{"formula": "Cu2As", "sg": "Fm-3m", "case": "on the lattice of Rh2As", "xc": "WC", "mean density of states in a window of roughly ±0.2 eV centred on EF [states/eV per atom]": 0.399, "average electron speed at the Fermi level [10⁵ m/s]": 7.849}
{"formula": "PbHgCu2S4", "sg": "I-42m, #121", "case": "ε_biax = +1% in the (001) plane", "xc": "r2SCAN", "out-of-plane strain ε⊥ for the (001) orientation [%]": -1.405}
{"formula": "Hf4S5Te3", "sg": "P3m1, #156", "case": "in the unit cell of Ti4S5Te3", "xc": "r²SCAN+rVV10", "calculated E_gap [eV]": 0.00}
{"formula": "AlGa2NP2", "sg": "Imm2, #44", "case": "ε_biax = -3% in the (001) plane", "xc": "HSE06", "calculated direct gap Eg,dir [eV]": 0.875}